Relaxed structures from a DFT study of these cases:
- a 2-atom Re cluster on monolayer MoSe2
- a single Re adatom on monolayer MoSe2
- a 3-atom Re cluster on monolayer MoSe2
- a 4-atom Re cluster on monolayer MoSe2
- a 5-atom Re cluster on monolayer MoSe2
- a 6-atom Re cluster on monolayer MoSe2

They can include metastable forms and reference structures, such as a clean host or a free molecule. Learned potentials proposed many of the starting structures, and made any amorphous part.

A slab (Mo16Re5Se32, net moment 1 μB), relaxed in r2SCAN+rVV10:
53
Lattice="13.2152 0 0 6.6076 11.4447 0 0 0 21.8" pbc="T T F"
Se 4.951 0.949 1.981
Se 11.573 0.948 1.996
Se 1.646 0.963 1.981
Se 8.265 0.95 1.988
Se 3.297 3.82 1.986
Se 6.609 3.815 1.975
Se 9.909 3.814 1.979
Se 13.216 3.818 1.986
Se 4.946 6.684 1.982
Se 8.255 6.716 2.042
Se 11.574 6.677 1.999
Se 14.867 6.673 1.986
Se 6.62 9.534 2.034
Se 9.878 9.526 2.035
Se 13.213 9.54 1.983
Se 16.528 9.533 1.996
Mo 3.282 0.033 3.645
Mo 6.607 0.001 3.643
Mo 4.955 2.861 3.633
Mo 8.259 2.862 3.64
Mo 11.564 2.865 3.643
Mo 14.863 2.863 3.65
Mo 6.568 5.713 3.642
Mo 9.933 5.718 3.642
Mo 16.519 5.727 3.649
Mo 11.57 8.572 3.647
Mo 14.865 8.58 3.643
Mo 16.523 11.442 3.65
Mo 0.033 0.022 3.655
Mo 13.23 5.714 3.652
Mo 4.952 8.553 3.66
Mo 8.243 8.601 3.71
Se 1.659 0.973 5.332
Se 4.959 0.97 5.294
Se 8.259 0.956 5.301
Se 11.566 0.965 5.301
Se 3.305 3.816 5.297
Se 6.595 3.799 5.297
Se 9.918 3.804 5.3
Se 13.215 3.813 5.309
Se 4.948 6.661 5.329
Se 11.55 6.69 5.341
Se 14.871 6.676 5.309
Se 13.228 9.541 5.298
Se 16.506 9.531 5.303
Se 8.239 6.487 5.401
Se 6.537 9.575 5.383
Se 10.04 9.625 5.41
Re 8.298 8.513 6.701
Re 10.472 7.146 7.641
Re 8.382 6.368 8.117
Re 9.951 9.137 8.618
Re 7.863 8.376 9.112

A slab (Mo16Re5Se32, net moment 1 μB), relaxed in PBEsol:
53
Lattice="13.0708 0 0 6.5354 11.3196 0 0 0 21.5617" pbc="T T F"
Se 3.291 3.783 1.926
Se 13.047 3.783 1.926
Se 4.91 6.596 1.946
Se 11.429 6.596 1.946
Se 14.705 6.603 1.933
Se 6.527 9.417 1.937
Se 9.811 9.417 1.937
Se 13.077 9.439 1.947
Se 16.332 9.439 1.947
Se 1.634 0.948 1.953
Se 8.169 0.942 1.97
Se 4.917 0.953 1.965
Se 11.422 0.953 1.965
Se 6.543 3.772 1.972
Se 9.796 3.772 1.972
Se 8.169 6.611 1.973
Mo 4.894 2.843 3.629
Mo 8.169 2.822 3.643
Mo 11.445 2.843 3.63
Mo 14.704 2.895 3.573
Mo 6.529 5.661 3.63
Mo 9.809 5.661 3.63
Mo 13.073 5.661 3.601
Mo 16.336 5.661 3.601
Mo 8.169 8.52 3.617
Mo 11.455 8.479 3.604
Mo 14.705 8.48 3.606
Mo 17.954 8.479 3.604
Mo 9.833 11.286 3.593
Mo 13.078 11.31 3.626
Mo 16.331 11.31 3.626
Mo 19.576 11.286 3.593
Se 1.634 0.972 5.145
Se 4.896 0.948 5.333
Se 8.169 0.931 5.301
Se 11.443 0.947 5.333
Se 3.25 3.788 5.284
Se 6.533 3.779 5.3
Se 9.806 3.779 5.3
Se 13.088 3.788 5.284
Se 4.885 6.6 5.28
Se 8.169 6.619 5.281
Se 11.454 6.601 5.28
Se 14.705 6.6 5.272
Se 6.5 9.41 5.318
Se 9.839 9.41 5.319
Se 13.084 9.414 5.283
Se 16.325 9.414 5.283
Re 1.633 0.645 7.521
Re 4.016 0.739 7.685
Re 12.32 0.738 7.685
Re 6.7 10.046 7.661
Re 9.639 10.044 7.66

A slab (Mo16Re5Se32, net moment 1 μB), relaxed in rev-vdW-DF2:
53
Lattice="13.2148 0 0 6.6074 11.4444 0 0 0 21.7994" pbc="T T F"
Se 1.652 0.957 1.985
Se 4.97 0.963 1.995
Se 8.259 0.954 2
Se 11.548 0.963 1.996
Se 3.327 3.826 1.956
Se 6.614 3.813 2.005
Se 9.904 3.813 2.005
Se 13.191 3.826 1.956
Se 4.964 6.668 1.976
Se 8.259 6.683 2.003
Se 11.555 6.668 1.976
Se 14.867 6.676 1.962
Se 6.599 9.521 1.97
Se 9.92 9.521 1.97
Se 13.221 9.543 1.977
Se 16.512 9.543 1.977
Mo 14.867 2.93 3.61
Mo 13.218 5.723 3.64
Mo 16.515 5.724 3.641
Mo 11.583 8.57 3.642
Mo 14.867 8.573 3.645
Mo 18.151 8.57 3.643
Mo 9.944 11.41 3.635
Mo 19.79 11.41 3.635
Mo 4.947 2.875 3.67
Mo 8.259 2.853 3.684
Mo 11.572 2.875 3.67
Mo 6.601 5.723 3.67
Mo 9.917 5.723 3.67
Mo 8.259 8.611 3.658
Mo 13.222 11.436 3.664
Mo 16.511 11.436 3.664
Se 1.652 0.983 5.191
Se 3.286 3.832 5.331
Se 13.233 3.832 5.331
Se 4.939 6.672 5.329
Se 8.259 6.689 5.332
Se 11.58 6.672 5.329
Se 14.867 6.674 5.322
Se 13.229 9.518 5.33
Se 16.505 9.518 5.331
Se 8.259 0.941 5.352
Se 4.951 0.959 5.384
Se 11.568 0.959 5.384
Se 6.605 3.82 5.351
Se 9.914 3.821 5.351
Se 6.571 9.512 5.366
Se 9.948 9.511 5.366
Re 1.651 0.64 7.59
Re 6.778 10.155 7.738
Re 9.744 10.152 7.738
Re 4.045 0.734 7.776
Re 12.472 0.735 7.776

A slab (Mo16Re5Se32, net moment 0.8 μB), relaxed in PBEsol:
53
Lattice="13.0708 0 0 6.5354 11.3196 0 0 0 21.5617" pbc="T T F"
Se 1.639 0.898 1.928
Se 11.412 0.896 1.933
Se 3.33 3.805 1.913
Se 9.75 3.775 1.933
Se 13.059 3.766 1.906
Se 11.4 6.63 1.928
Se 14.763 6.641 1.913
Se 4.909 0.939 1.956
Se 8.146 0.93 1.95
Se 6.538 3.77 1.969
Se 4.922 6.615 1.976
Se 8.172 6.604 1.981
Se 6.538 9.435 1.981
Se 9.802 9.432 1.956
Se 13.071 9.441 1.956
Se 16.337 9.436 1.969
Mo 1.738 2.801 3.518
Mo 13.098 5.765 3.518
Mo 3.28 0.001 3.616
Mo 9.763 0.014 3.623
Mo 13.062 0.031 3.632
Mo 4.899 2.815 3.622
Mo 8.161 2.789 3.623
Mo 11.332 2.769 3.555
Mo 9.825 5.637 3.631
Mo 3.268 5.66 3.626
Mo 6.542 5.652 3.64
Mo 8.184 8.498 3.636
Mo 11.444 8.5 3.616
Mo 14.691 8.495 3.623
Mo 17.968 8.499 3.64
Mo 13.066 11.317 3.635
Se 13.063 3.769 4.899
Se 4.893 0.94 5.299
Se 8.153 0.934 5.316
Se 6.535 3.748 5.289
Se 3.291 3.788 5.344
Se 4.911 6.609 5.293
Se 8.18 6.602 5.289
Se 14.729 6.616 5.343
Se 6.54 9.443 5.289
Se 9.821 9.443 5.295
Se 13.064 9.428 5.299
Se 16.317 9.445 5.289
Se 11.413 0.91 5.384
Se 1.639 0.958 5.35
Se 9.762 3.769 5.384
Se 11.452 6.599 5.35
Re 11.738 3.003 6.746
Re 14.376 2.98 6.774
Re 13.036 5.3 6.774
Re 13.277 2.583 8.742
Re 12.143 4.547 8.742

A slab (Mo16Re5Se32, net moment 0.9 μB), relaxed in rev-vdW-DF2:
53
Lattice="13.2148 0 0 6.6074 11.4444 0 0 0 21.7994" pbc="T T F"
Se 3.368 3.844 1.942
Se 13.204 3.809 1.926
Se 14.924 6.717 1.942
Se 1.658 0.908 1.958
Se 8.234 0.939 1.98
Se 11.537 0.907 1.964
Se 4.963 0.95 1.988
Se 6.608 3.813 2.001
Se 9.857 3.816 1.964
Se 4.979 6.689 2.009
Se 8.261 6.677 2.014
Se 11.527 6.704 1.958
Se 6.61 9.538 2.014
Se 9.908 9.535 1.988
Se 13.216 9.545 1.988
Se 16.518 9.539 2.001
Mo 1.757 2.832 3.554
Mo 11.458 2.8 3.59
Mo 13.242 5.828 3.554
Mo 3.316 -0.001 3.656
Mo 9.869 0.014 3.662
Mo 13.206 0.032 3.671
Mo 4.954 2.847 3.664
Mo 8.25 2.818 3.662
Mo 3.304 5.722 3.663
Mo 6.614 5.714 3.683
Mo 9.935 5.699 3.671
Mo 8.274 8.592 3.679
Mo 11.569 8.594 3.656
Mo 14.853 8.588 3.664
Mo 18.166 8.593 3.683
Mo 13.21 11.442 3.678
Se 13.207 3.81 4.942
Se 4.946 0.949 5.349
Se 6.608 3.79 5.34
Se 4.963 6.68 5.343
Se 8.273 6.674 5.34
Se 6.612 9.55 5.34
Se 9.928 9.546 5.347
Se 13.207 9.531 5.349
Se 16.497 9.55 5.34
Se 8.243 0.944 5.367
Se 11.54 0.924 5.432
Se 1.655 0.974 5.399
Se 3.324 3.831 5.391
Se 9.873 3.809 5.433
Se 11.583 6.669 5.399
Se 14.89 6.685 5.391
Re 11.871 3.039 6.811
Re 14.522 3.017 6.849
Re 13.178 5.346 6.849
Re 13.413 2.609 8.82
Re 12.27 4.589 8.82

A slab (Mo16Re6Se32, net moment 2 μB), relaxed in r2SCAN+rVV10:
54
Lattice="13.2152 0 0 6.6076 11.4447 0 0 0 21.8" pbc="T T F"
Se 4.955 0.94 2.021
Se 8.253 0.936 1.991
Se 1.669 0.965 2.017
Se 11.572 0.958 1.997
Se 3.307 3.794 1.99
Se 6.608 3.771 1.969
Se 9.925 3.82 1.996
Se 13.219 3.801 1.995
Se 4.965 6.701 1.963
Se 8.272 6.685 2.008
Se 11.543 6.681 2.004
Se 14.829 6.689 1.995
Se 9.918 9.545 2.028
Se 13.205 9.537 2.027
Se 6.645 9.573 1.974
Se 16.493 9.555 1.993
Mo 9.904 0.014 3.643
Mo 8.278 2.834 3.632
Mo 6.623 5.666 3.594
Mo 13.176 5.702 3.647
Mo 16.491 5.71 3.598
Mo 18.19 8.662 3.604
Mo 0.01 0.012 3.659
Mo 3.306 0.004 3.686
Mo 4.955 2.854 3.663
Mo 11.568 2.857 3.656
Mo 14.867 2.873 3.667
Mo 9.914 5.717 3.668
Mo 8.254 8.601 3.668
Mo 11.56 8.574 3.687
Mo 14.857 8.585 3.681
Mo 13.219 11.443 3.68
Se 4.976 6.712 5.106
Se 1.649 0.97 5.332
Se 4.96 0.963 5.34
Se 8.274 0.955 5.322
Se 11.563 0.958 5.312
Se 6.636 3.765 5.321
Se 9.915 3.794 5.311
Se 13.205 3.808 5.327
Se 11.555 6.66 5.334
Se 14.816 6.658 5.308
Se 9.906 9.536 5.34
Se 13.211 9.536 5.345
Se 6.607 9.561 5.317
Se 3.329 3.846 5.387
Se 8.236 6.664 5.368
Se 16.536 9.524 5.365
Re 3.844 4.732 7.621
Re 15.408 6.544 7.649
Re 5.012 6.746 7.557
Re 16.611 8.452 7.648
Re 6.253 4.236 7.669
Re 7.307 6.232 7.662

A slab (Mo16Re6Se32, net moment 2 μB), relaxed in r2SCAN+rVV10:
54
Lattice="13.2152 0 0 6.6076 11.4447 0 0 0 21.8" pbc="T T F"
Se 1.621 0.981 1.994
Se 4.975 0.963 1.991
Se 8.272 0.964 2.016
Se 11.556 0.964 2.025
Se 3.318 3.818 1.996
Se 6.606 3.796 2.018
Se 9.909 3.807 2.025
Se 13.202 3.828 2.004
Se 8.247 6.627 1.973
Se 4.955 6.667 1.997
Se 11.563 6.662 2.006
Se 14.874 6.66 1.996
Se 9.895 9.52 1.963
Se 6.577 9.551 1.993
Se 13.256 9.557 1.97
Se 16.527 9.552 1.988
Mo 3.299 0.032 3.599
Mo 14.866 2.903 3.649
Mo 8.202 8.526 3.603
Mo 11.617 8.596 3.595
Mo 14.901 8.575 3.634
Mo 18.152 8.581 3.644
Mo 6.617 0.005 3.661
Mo 13.208 0.007 3.678
Mo 4.945 2.856 3.669
Mo 8.259 2.858 3.685
Mo 11.568 2.87 3.686
Mo 3.312 5.717 3.66
Mo 6.603 5.71 3.661
Mo 9.896 5.718 3.666
Mo 13.223 5.723 3.666
Mo 16.519 11.44 3.678
Se 9.888 9.503 5.106
Se 8.254 0.947 5.34
Se 1.64 1.006 5.31
Se 11.559 0.957 5.342
Se 3.305 3.825 5.333
Se 6.593 3.811 5.332
Se 9.911 3.821 5.341
Se 13.225 3.831 5.335
Se 4.953 6.676 5.317
Se 8.242 6.665 5.318
Se 14.887 6.68 5.315
Se 13.271 9.538 5.315
Se 16.522 9.524 5.325
Se 4.943 0.92 5.389
Se 11.565 6.701 5.366
Se 6.625 9.526 5.364
Re 4.438 0.021 7.615
Re 2.043 0.545 7.65
Re 9.877 9.452 7.553
Re 7.588 9.999 7.644
Re 11.475 7.726 7.66
Re 12.682 9.634 7.667

A slab (Mo16Re6Se32), relaxed in r2SCAN+rVV10:
54
Lattice="13.2152 0 0 6.6076 11.4447 0 0 0 21.8" pbc="T T F"
Se 3.315 3.745 1.944
Se 13.164 9.585 1.945
Se 1.645 0.956 2.031
Se 4.95 0.95 2.003
Se 8.254 0.964 1.998
Se 11.559 0.955 2.01
Se 6.611 3.806 1.997
Se 9.906 3.811 1.998
Se 13.209 3.783 1.973
Se 4.988 6.687 1.989
Se 8.258 6.67 2.01
Se 11.539 6.682 1.98
Se 14.89 6.693 1.98
Se 6.604 9.534 2.024
Se 9.914 9.526 2.033
Se 16.55 9.567 1.982
Mo 3.428 5.582 3.599
Mo 13.123 5.657 3.607
Mo 14.818 8.778 3.601
Mo 3.311 0.003 3.673
Mo 6.608 0.015 3.659
Mo 9.893 0.02 3.662
Mo 4.966 2.855 3.658
Mo 8.258 2.861 3.663
Mo 11.544 2.868 3.66
Mo 14.877 2.9 3.668
Mo 6.613 5.695 3.663
Mo 9.908 5.699 3.661
Mo 8.25 8.57 3.678
Mo 11.611 8.572 3.668
Mo 18.157 8.58 3.674
Mo 19.808 11.442 3.678
Se 14.906 6.709 4.898
Se 1.647 0.959 5.314
Se 4.963 0.959 5.323
Se 8.251 0.971 5.329
Se 11.546 0.964 5.323
Se 6.615 3.8 5.329
Se 9.9 3.807 5.33
Se 8.259 6.654 5.323
Se 6.604 9.535 5.33
Se 9.918 9.526 5.311
Se 3.336 3.769 5.401
Se 13.19 3.794 5.387
Se 4.999 6.669 5.385
Se 11.535 6.663 5.389
Se 13.193 9.593 5.406
Se 16.537 9.585 5.39
Re 13.574 5.931 6.855
Re 16.175 5.932 6.886
Re 14.875 8.185 6.893
Re 14.85 5.256 8.812
Re 13.631 7.365 8.818
Re 16.072 7.368 8.842

A slab (Mo16Re6Se32, net moment 2 μB), relaxed in PBEsol:
54
Lattice="13.0708 0 0 6.5354 11.3196 0 0 0 21.5617" pbc="T T F"
Se 1.606 0.968 1.946
Se 4.916 0.951 1.944
Se 3.284 3.777 1.944
Se 4.902 6.597 1.949
Se 8.161 6.555 1.927
Se 14.711 6.588 1.946
Se 6.507 9.448 1.944
Se 9.792 9.419 1.93
Se 16.347 9.449 1.938
Se 13.104 9.454 1.929
Se 8.178 0.952 1.97
Se 11.429 0.953 1.977
Se 6.533 3.754 1.972
Se 9.8 3.766 1.979
Se 13.058 3.785 1.955
Se 11.437 6.591 1.958
Mo 3.26 0.032 3.571
Mo 6.537 0.006 3.624
Mo 13.067 0.007 3.635
Mo 4.886 2.822 3.628
Mo 8.168 2.826 3.644
Mo 11.443 2.838 3.643
Mo 14.708 2.87 3.604
Mo 3.275 5.655 3.616
Mo 6.532 5.651 3.619
Mo 9.792 5.66 3.628
Mo 13.077 5.661 3.624
Mo 8.115 8.437 3.566
Mo 11.487 8.496 3.568
Mo 14.737 8.482 3.591
Mo 17.956 8.49 3.604
Mo 16.337 11.312 3.636
Se 9.778 9.399 5.088
Se 8.162 0.935 5.306
Se 11.433 0.945 5.305
Se 1.625 0.996 5.273
Se 3.268 3.783 5.3
Se 6.519 3.772 5.295
Se 9.802 3.779 5.305
Se 13.084 3.786 5.297
Se 4.898 6.603 5.28
Se 8.154 6.596 5.288
Se 11.442 6.62 5.335
Se 14.725 6.608 5.279
Se 6.552 9.423 5.326
Se 13.13 9.434 5.279
Se 16.339 9.419 5.291
Se 4.89 0.912 5.361
Re 9.739 9.299 7.533
Re 1.998 0.567 7.626
Re 11.367 7.61 7.626
Re 12.566 9.517 7.636
Re 7.47 9.898 7.605
Re 10.9 11.309 7.578

A slab (Mo16Re6Se32, net moment 2 μB), relaxed in rev-vdW-DF2:
54
Lattice="13.2148 0 0 6.6074 11.4444 0 0 0 21.7994" pbc="T T F"
Se 1.625 0.979 1.979
Se 4.969 0.96 1.975
Se 8.268 0.962 2.001
Se 11.556 0.963 2.009
Se 3.318 3.818 1.973
Se 6.605 3.796 2.001
Se 9.908 3.808 2.01
Se 13.202 3.827 1.985
Se 8.25 6.63 1.958
Se 4.956 6.669 1.978
Se 11.563 6.664 1.989
Se 14.873 6.661 1.975
Se 9.9 9.522 1.962
Se 6.58 9.552 1.975
Se 13.248 9.555 1.962
Se 16.527 9.553 1.967
Mo 3.297 0.035 3.612
Mo 14.87 2.904 3.644
Mo 8.202 8.529 3.608
Mo 11.614 8.585 3.611
Mo 14.903 8.575 3.63
Mo 18.153 8.583 3.641
Mo 6.61 0.007 3.663
Mo 13.209 0.006 3.677
Mo 4.939 2.854 3.665
Mo 8.257 2.857 3.684
Mo 11.569 2.869 3.684
Mo 3.312 5.717 3.654
Mo 6.603 5.712 3.658
Mo 9.899 5.723 3.667
Mo 13.222 5.723 3.662
Mo 16.517 11.436 3.675
Se 9.886 9.503 5.134
Se 1.643 1.008 5.323
Se 3.305 3.827 5.348
Se 6.59 3.812 5.344
Se 13.227 3.83 5.347
Se 4.952 6.676 5.328
Se 8.241 6.665 5.337
Se 14.888 6.679 5.326
Se 13.276 9.538 5.326
Se 16.522 9.523 5.34
Se 4.943 0.921 5.414
Se 8.253 0.947 5.356
Se 11.557 0.956 5.355
Se 9.91 3.82 5.354
Se 11.57 6.692 5.385
Se 6.621 9.527 5.377
Re 9.85 9.403 7.608
Re 2.024 0.57 7.71
Re 11.495 7.714 7.717
Re 12.702 9.627 7.717
Re 7.571 10.014 7.699
Re 11.013 11.424 7.655

A slab (Mo16Re6Se32, net moment 1.7 μB), relaxed in PBEsol:
54
Lattice="13.0708 0 0 6.5354 11.3196 0 0 0 21.5617" pbc="T T F"
Se 8.167 0.948 1.941
Se 3.273 3.73 1.894
Se 6.538 3.769 1.941
Se 9.799 3.771 1.944
Se 13.067 3.75 1.928
Se 4.925 6.604 1.93
Se 11.416 6.61 1.929
Se 13.036 9.46 1.893
Se 16.352 9.454 1.929
Se 4.907 0.947 1.957
Se 11.43 0.946 1.955
Se 1.63 0.96 1.98
Se 8.169 6.596 1.955
Se 14.717 6.61 1.977
Se 6.516 9.422 1.978
Se 9.815 9.421 1.98
Mo 3.277 0.006 3.623
Mo 9.784 0.011 3.616
Mo 13.053 0.003 3.626
Mo 8.167 2.829 3.611
Mo 11.421 2.841 3.615
Mo 4.905 2.852 3.612
Mo 14.719 2.886 3.629
Mo 3.407 5.536 3.586
Mo 6.536 5.638 3.616
Mo 9.805 5.64 3.616
Mo 12.953 5.59 3.591
Mo 8.163 8.473 3.626
Mo 11.494 8.475 3.629
Mo 17.927 8.464 3.63
Mo 14.668 8.674 3.585
Mo 13.091 11.311 3.612
Se 14.736 6.623 4.877
Se 1.633 0.947 5.272
Se 4.919 0.953 5.271
Se 8.166 0.96 5.294
Se 11.419 0.953 5.281
Se 6.548 3.762 5.294
Se 9.788 3.764 5.292
Se 8.169 6.584 5.282
Se 6.526 9.428 5.279
Se 9.807 9.43 5.271
Se 3.308 3.72 5.392
Se 13.041 3.728 5.369
Se 4.962 6.594 5.374
Se 11.384 6.601 5.369
Se 13.046 9.495 5.392
Se 16.36 9.49 5.374
Re 13.408 5.854 6.825
Re 16.007 5.851 6.86
Re 14.704 8.107 6.862
Re 14.684 5.184 8.783
Re 13.466 7.292 8.785
Re 15.899 7.291 8.814

A slab (Mo16Re6Se32, net moment 1.1 μB), relaxed in rev-vdW-DF2:
54
Lattice="13.2148 0 0 6.6074 11.4444 0 0 0 21.7994" pbc="T T F"
Se 3.313 3.773 1.927
Se 13.183 9.566 1.926
Se 1.648 0.967 2.013
Se 4.959 0.956 1.988
Se 8.256 0.96 1.974
Se 11.557 0.956 1.988
Se 6.612 3.809 1.974
Se 9.907 3.812 1.975
Se 13.209 3.791 1.957
Se 4.982 6.675 1.959
Se 8.259 6.669 1.989
Se 11.54 6.683 1.958
Se 14.877 6.682 1.994
Se 6.589 9.526 2.014
Se 9.921 9.527 2.013
Se 16.532 9.56 1.958
Mo 3.443 5.602 3.622
Mo 13.098 5.654 3.624
Mo 14.833 8.765 3.622
Mo 3.314 0.006 3.667
Mo 9.891 0.012 3.657
Mo 13.197 0.004 3.67
Mo 4.962 2.878 3.652
Mo 8.258 2.86 3.654
Mo 11.546 2.872 3.656
Mo 14.881 2.918 3.668
Mo 6.609 5.699 3.657
Mo 9.912 5.702 3.656
Mo 8.254 8.566 3.67
Mo 11.62 8.568 3.667
Mo 18.12 8.555 3.668
Mo 13.232 11.441 3.652
Se 14.897 6.694 4.927
Se 1.651 0.961 5.324
Se 4.972 0.963 5.325
Se 8.256 0.97 5.344
Se 11.546 0.964 5.333
Se 6.62 3.803 5.344
Se 9.898 3.807 5.343
Se 8.26 6.656 5.333
Se 6.594 9.529 5.328
Se 9.917 9.533 5.324
Se 3.343 3.768 5.435
Se 13.187 3.777 5.413
Se 5.01 6.664 5.422
Se 11.516 6.672 5.413
Se 13.194 9.595 5.435
Se 16.535 9.59 5.422
Re 13.565 5.925 6.91
Re 16.175 5.92 6.945
Re 14.867 8.187 6.946
Re 14.846 5.246 8.872
Re 13.619 7.372 8.874
Re 16.072 7.37 8.902
